substoichiometric polar Pca2_1 HfO₂ with uncompensated oxygen vacancies occupying 3.12% of the O sublattice, at zero stress, Hf₃₂O₆₂ supercell without domain walls, tensor axes: 1 long axis, 3 along P (P = 0 in fluorite) / GGA-PBEsol (remark: not checked against measurements) / elastic tensor component C11 386 GPa / elastic tensor component C22 383 GPa / elastic tensor component C33 357 GPa / elastic tensor component C23 124 GPa / elastic tensor component C13 116 GPa / elastic tensor component C12 152 GPa
elementary step Rh(cyclo[CCHCHCHCH])(CH₂CHCHCH₂)(ads) → Rh(CH₂CHCHCH₂)(ads) + cyclo[CCHCHCHCH](ads) on the Rh(211) surface / harmonic transition-state theory on RPBE//rev-vdW-DF2 (remark: no saddle, and the path may rise further) / log10(k1/s⁻¹), forward step, T = 200 °C 7.7 / log10(k1/s⁻¹), forward step, T = 300 °C 8.6 / log10(k1/s⁻¹), forward step, T = 400 °C 9.2 / log₁₀(k_−1/s⁻¹), reverse step, per site with θ = 1 for each reacting adsorbate, T = 300 °C 8.3
LaF3(0001), reaction La(acac)3* → La vacancy + La(acac)3(g) at a top La atom (originally bonded to 9 F), 1.33 nm² cell / rev-vdW-DF2//r2SCAN+rVV10 (remark: not checked against measurements; a state may be metastable) / E_des(etch product) 4.04 eV
isolated Ru_ad on Cu(100) with a 1/4 ML S adlayer / GGA-PBEsol (remark: the same calculation in r2SCAN+rVV10 missed its lab check on metal adatoms; functionals disagree on its spin; the added element's arrangement is assumed) / ΔE_ads from the free atom (negative = exothermic) -5.340 eV
the aqueous cleavage of the W-O bond of WO2(OH)-OWO2OH (a cluster model of WO3) by acetic acid, 3 further explicit waters, etchant at 1 mol/L, a path on which the metal first binds the new group / ωB97M-V/SMD//B3LYP-D4 (remark: this method missed its lab check; no saddle was found, so a constrained structure stands in for it; includes the metal's uptake of water; the metal may hold too few waters; forms with a further bridge, which can be much lower, were left out) / electronic energy of TS3 (W-O bond cleavage) relative to the separated reactants -56.9 kJ/mol
amorphous phase of In-Ga-Zn-O with 1:3:6 cation stoichiometry, O atom (bonded to 2 In and 2 Zn; 3.18 Å from the defect) at interstitial H (charge -1; as a hydroxyl; nearest metals Zn at 2.4 Å, Zn at 2.4 Å, Zn at 2.6 Å, Zn at 2.7 Å and In at 2.7 Å) / r²SCAN (remark: such values missed their lab check; a learned potential made the glass; it may ionize in a larger cell; metals trap two of the electrons, and in HSE06 such forms are almost never as stable as charge +1) / ¹⁷O C_Q 1.19 MHz / quadrupole asymmetry parameter η 0.44
gaseous GaH2(iPr) / PBE0-D3(BJ) / dipole moment 0.77 D / E_HOMO -7.18 eV / calculated HOMO/LUMO gap, ΔEH-L 5.72 eV / ZPE 277.1 kJ/mol / standard entropy S° at 298 K 344 J/(mol K) / ω of the strongest IR band (harmonic) 1946 cm⁻¹
wurtzite Al₀.₆₇Sc₀.₃₃N alloyed with B at 2.08% of the cation sites, cell and ions relaxed to zero stress, single Al₃₁Sc₁₆BN₄₈ SQS cell / r2SCAN+rVV10 / mean Bader charge on Al atoms 2.49 e / mean Bader charge on Sc atoms 1.88 e / mean Bader charge on B atoms 2.24 e / mean Bader charge on N atoms -2.28 e
InGaZnO₄ in the amorphous phase, O atom (bonded to 3 Ga; to 1 In and 2 Ga without the defect; 3.19 Å from the defect) at interstitial H (charge -1; as a hydroxyl; nearest metals Zn at 2.4 Å, In at 2.6 Å, In at 2.6 Å, Zn at 2.8 Å and In at 3.2 Å) / r²SCAN (remark: not checked against measurements; a learned potential made the glass; it may ionize in a larger cell; metals trap two of the electrons, and in HSE06 such forms are almost never as stable as charge +1; includes a lasting rearrangement of the glass; without the cell's charged background, about 0.2 eV higher per unit of positive charge; with the core hole its sign may differ) / ΔEB(O 1s, initial state) with respect to the pristine-film O average -0.19 eV / change in the atom's initial-state O 1s binding energy on introducing the defect -0.62 eV
Ir_4 cluster on the clean Ti-terminated TiN(111) surface, lowest-lying isomer found, unreacted with the support / r2SCAN+rVV10 (remark: this method missed its lab check; a larger cell may hold a lower, longer shape; the program warned about an electronic state; the slab's magnetism may be an artefact) / binding energy per atom relative to isolated adatoms (positive = bound) 0.15 eV / reaction energy for cluster(N) → cluster(N−1) + isolated adatom, all adsorbed 0.29 eV
OH on C-type (bixbyite) Y₂O₃(111) after fluorination to 3.1 bridging F per square nanometre, non-dissociative adsorption, θ = 0.52 nm⁻² / HSE06-D3//r2SCAN+rVV10 (remark: not checked against measurements; the gap nearly closes, so it's sensitive to the cell and method; a bond of the surface opens) / adsorption energy E_ads (negative = exothermic) -1.69 eV
amorphous phase of In-Ga-Zn-O with 2:1:2 cation stoichiometry, random atom, pristine structure / r2SCAN ΔSCF (remark: not checked against measurements; a learned potential made the glass) / mean O 1s binding-energy shift of the 4 sites coordinated by 2 Ga and 1 Zn, referenced to the mean for O in the defect-free film 0.18 eV / mean O 1s binding-energy shift of the 3 sites coordinated by 1 Ga and 3 Zn, referenced to the mean for O in the defect-free film 0.20 eV / mean O 1s binding-energy shift of the 5 sites coordinated by 2 In and 2 Zn, referenced to the mean for O in the defect-free film 0.00 eV / mean O 1s binding-energy shift of the 4 sites coordinated by 3 In and 1 Zn, referenced to the mean for O in the defect-free film -0.13 eV / O 1s BE shift vs. the defect-free film's O mean (average of the 4 sites with 1 In, 1 Ga, and 1 Zn nearest neighbors) -0.14 eV / avg. ΔBE(Zn 2p) (8 sites, vs. mean Zn BE of the defect-free film) 0.02 eV
clean Si(100)-p(2×2) with buckled dimers, Ga atom (bonded to Si of the surface) of reacted GaCl3 (split into Ga (on Si) and 3 × Cl (on Si)), coverage = 0.85/nm2 / PBEsol ΔSCF on r2SCAN+rVV10 geometries (remark: its lab check passed, but had no case like this; its calibration, in a metal, may not carry over; other products may be lower) / Ga 2p3/2 core ionization energy (relative to the vacuum level of the surface with no adsorbate, calibrated using one experimental peak) 1122.73 eV
gas-phase dissociation ZrF(NMe2)2⁻ → Zr(NMe2)2⁻ + F / ωB97M-V//ωB97X-D3(BJ) (remark: not checked against measurements) / E_diss at 0 K 6.84 eV
O vacancy with added H near the interface of SiO2 on 4H-SiC(11-20), 0.6 angstroms inside the SiO₂ (amorphous) from interface 1 / HSE (remark: one site in one model; the passivant doesn't stay bonded at the defect; this method missed its lab check) / thermodynamic charge-state transition energy (+1/-1) measured from the valence band top of 4H-SiC 1.69 eV
Ge DB backed by three Ge atoms near the Ge(001)/GeO₂ interface, interface model 2, 2.3 Å into the Ge from interface 1, total charge 0, reaction: Ge• + H2 → Ge-H + H / HSE06 + transition-state theory with a kT/h prefactor (remark: one path at one site in one model; the released atom ends up bonded, not free; not checked against measurements) / log10 kf (kf in s⁻¹, ZPE-corrected) at 125 °C 0.3 / log10 kf (kf in s⁻¹, ZPE-corrected) at 400 °C 5.7